PBE+D3(BJ) predicts that an isolated sheet of monoclinic TaWSe4 (space group #12) (thickness 1 layer) has a workfunction of 5.3 eV.
HSE06@PBE gives layered α-lithium aluminium oxide a calculated band gap of 8.3 eV.
rev-vdW-DF2 predicts that Sn replacing Ti in 1T-titanium(IV) selenide (1/9 substitution) has a substitutional energy of 3.2 eV.
DFT (PBE) gives Sc replacing Zr in monoclinic ordered Hf0.5Zr0.5O2 (space group #4) (1/4 substitution) a substitutional energy of 2.5 eV.
DFT (PBE) predicts that the (10-10) surface of BaCu (space group P63/mmc) (7.8 Å film) has a density of states within about 0.2 eV of the Fermi energy of 0.830 states/eV per atom.
DFT (PBE) gives an isolated sheet of ordered In0.5Ga0.5Se0.5Te0.5 (remark: doubtful) an ionization potential of 5.4 eV.
DFT-LDA predicts that the (110) surface of CoNiIn2 (space group P4/mmm) (6.5 Å film) (remark: doubtful) has a net spin moment of 0.0 μB/atom.
DFT (PBEsol) predicts that a (100)-oriented surface of tetragonal lithium cobalt(II) phosphate (LiCoPO4) (space group #82) (4.8 Å thick) has a largest local magnetic moment (spin contribution) of 2.527 μ_B.
r2SCAN meta-GGA gives a rhombohedral ordered InP0.2As0.8(11-20) slab (space group #160) (8.6 Å thick) a conduction band minimum below the vacuum level of 4.0 eV.
RPBE predicts that Mg replacing In in orthorhombic TlInBi2 (space group #51) (25% Mg-doped) has a density of states within about 0.4 eV of the Fermi energy of 0.498 states/eV per atom.
HSE06 hybrid DFT gives a neutral vacancy on the W sublattice in a sheet of tungsten(IV) sulfide (WS2) (calculated in a cell of 36 atoms) a calculated largest energy gap near the Fermi level of 0.964 eV and a calculated E_LUMO − E_HOMO of 0.751 eV.
DFT (PBEsol) predicts that trigonal Sn2SiGe3 (space group #156) has a density of states within about 0.4 eV of the Fermi energy of 0.088 states/eV per atom.
HSE06@PBE predicts that a hexagonal ordered Ge0.75Si0.25(10-10) slab (space group #186) (3.5-Å-thick slab passivated with hydrogen) has a calculated band gap of 2.4 eV.
DFT (PBE) predicts that orthorhombic MnZnCoGaN (space group #47) has a net spin moment of 0.5 μB/atom.
PET-OMat-S (machine-learned potential) gives orthorhombic Hf4CN (space group #65) a bulk modulus of 179 GPa.
DFT (PBE) predicts that a monoclinic CoCrSi2(100) slab (space group #4) (9.1 Å thick) has a ⟨d_NN⟩ of 2.285 Å, an extent of the slab's atomic coordinates along the surface normal of 8.211 Å and a minimum distance between any two atoms of 2.213 Å.
DFT (PBE) gives KLiTa2O6 (space group R3) (remark: doubtful: it includes the strain energy of another functional's geometry) an E_f of -2.6 eV atom⁻¹.
Measurements on Hf (P63/mmc) find a work function of 3.65 eV (polycrystal, preferred literature value). r2SCAN meta-GGA predicts that a hcp hafnium metal(10-10) slab (11.0 Å thick) has a workfunction of 3.9 eV.
r²SCAN+D3(BJ) gives monoclinic TaSnS3Se (space group #6) a density of states within about 0.2 eV of the Fermi energy of 0.390 states/eV per atom.
WC predicts that WSiC2 (space group R3m) has a density of states within about 0.2 eV of the Fermi energy of 0.392 states/eV per atom and a ⟨v_F⟩ of 3.470 10⁵ m/s.
PBE+D3(BJ) predicts that an isolated sheet of β-tellurium(IV) oxide (space group #61) (2-layer-thick film) has an ionization potential of 5.9 eV.
DFT (PBE) gives a hexagonal Na6SiTe(11-20) slab (space group #187) (8.0 Å thick) a workfunction of 2.9 eV.
optB88-vdW predicts that W substituting for Nb in TaNb2C3 (space group P-3m1) (1 in 8) has a density of states within about 0.4 eV of the Fermi energy of 0.353 states/eV per atom.
PET-OMAD-S (machine-learned potential) gives the (110) surface of Pb5S2Se3 (space group C2/m) (8.2 Å film) a specific surface energy of 0.4 J/m².